First-principles data

Task: estimate the r²SCAN result for SrBeF4 (Pnma).
Answer: volume per atom 12 Å3/atom